compound; symmetry; system; theory; remark; result
OSG (SiCOH) with a Si-CH2-Si to Si-O-Si ratio of 1:3 (Si32C16O48H32 cell); -; one N2 molecule, site of lowest insertion energy in one supercell, nearest atom of the unperturbed glass 2.8 Å from its center, tightest contact N–H 2.88 Å; r2SCAN on r2SCAN+rVV10 geometries; "not checked against measurements; the glass is a bond-switching model"; solution energy (from the free gas, negative if bound) -0.06 eV
diamond cubic Si; Fd-3m; interstitial Ti, net spin 3 μB at charge +1 and 2 μB at charge 0; HISS; "this level is far from its measurements; such values missed their lab check"; vertical emission energy if radiative (hole capture at charge 0) 1.37 eV
Ge(001)-(2×1), bare except at the reaction site; -; "reaction GeH2* → Ge* + H2(g) (elimination from an adsorbed fragment; the group's H leaves with one of its own H atoms) bridging neighbouring atoms of two dimers in one row (Ge and Ge), A = 2.56 nm² per surface cell"; RPBE//r2SCAN+rVV10; "not checked against measurements; other bonds change too; the surface rearranged as it relaxed"; "reaction energy (to the separated products) 0.18 eV; reaction energy (to the adsorbed products, before desorption) 0.93 eV"
bulk Al2O3; R-3c; etch reaction 1/2 Al2O3(s) + 3 HCl(g) + pyridine(g) → AlCl3(py)(g) + 1.5 H2O(g) (py = pyridine); ωB97M-V//r2SCAN+rVV10; only r2SCAN+rVV10 has a lab check's verdict; overall reaction energy per atom removed -0.21 eV
reaction IrCp(CO)2* + O* → IrCp(CO)* + CO2* on Ir(211); -; -; harmonic transition-state theory on rev-vdW-DF2; "this method missed its lab check on barriers; a lower path, on which other bonds change too, may exist; only an estimate, as no saddle converged"; log10 of the backward rate constant in s⁻¹ (300 °C, per site at unit coverages) 0.4
gas-phase reaction [Lu(OMe)3]2 → 2 Lu(OMe)3; -; -; PBE0-D3(BJ); not checked against measurements; "dissociation enthalpy at 298 K 273.7 kJ/mol; reaction entropy at 298 K and 1 bar 231 J/(mol K)"
the aqueous equilibrium [Cu(H2O)4]⁺ + C4H5NO4²⁻ ⇌ [Cu(C4H5NO4)(H2O)]⁻ + 3 H2O; -; ligand, in any protonation state: iminodiacetate; PBE0-D3(BJ)/SMD//B3LYP-D4 with 12 explicit outer waters; "the same calculation in ωB97M-V/SMD missed its lab check; the method's mean absolute error on like measurements is 2.2 log units; a structure keeps a stray imaginary mode"; log10 of the binding constant at 25 °C 7.2
the gas-phase reaction BiH2(SH) → BiH2 + SH; -; -; PBE0-D3(BJ); not checked against measurements; "bond dissociation enthalpy at 298 K 228.6 kJ/mol; reaction entropy at 298 K and 1 bar 134 J/(mol K)"
beta-Si3N4; P63/m; Ta on Si's site, charge +1, no free-carrier scattering, 1e20 defects/cm³, averaged over directions; PBEsol (partly with r2SCAN force constants) + T-matrix and Boltzmann transport; "the same calculation in r2SCAN missed its lab check on dopants that give free carriers; the defect's scattering is probably a little low; this method makes the pure crystal's conductivity far too high"; added thermal resistivity at 300 K 14 m K/kW
W in place of Hf at the 180° domain wall on (100) in polar orthorhombic (Pca21) Hf0.5Zr0.5O2; -; with the tetragonal pattern reversed and the polar layers in register, cations ordered in planes that alternate along c, charge +2, defect at (0, 0, 0) of the non-polar parent's cell, one defect per 51 Å² of wall; LDA on r2SCAN+rVV10 geometries; "not checked against measurements; uncorrected for its images' field, which can attract the wall"; "binding energy to the wall (positive if they attract) 0.171 eV; size of its energy difference between the two domains 0.006 eV"
amorphous In-Ga-Zn oxide (In:Ga:Zn = 4:2:3); -; "In atom (neighbours O at 2.08, 2.11, 2.16, 2.18 and 2.23 Å; nearest metal In at 3.30 Å; 2.34 Å from the defect) at an O vacancy (charge +1; the missing O was bonded to 4 In; nearest metals In at 2.2 Å, In at 2.3 Å, In at 2.4 Å, In at 2.5 Å and In at 3.2 Å)"; r²SCAN; "a learned potential made the glass; it may ionize in a larger cell; this form is never the stable one in HSE06"; "net s spin on the atom (in its PAW sphere) 0.015 electrons; net p spin on the atom (in its PAW sphere) 0.006 electrons; net d spin on the atom (in its PAW sphere) 0.004 electrons"
γ-MoNi3; -; orientation average, monocrystalline, completely diffuse surface scattering, lattice constant a < b; r2SCAN + a Boltzmann size-effect model; "not checked against measurements; its bulk resistivity comes from a calculation that missed its lab check"; "thin-film resistivity at 295 K (5 nm thick) 59.3 μΩ cm; thin-film resistivity at 295 K (10 nm thick) 47.9 μΩ cm; thin-film resistivity at 295 K (20 nm thick) 42.3 μΩ cm; thin-film resistivity at 295 K (50 nm thick) 39.1 μΩ cm"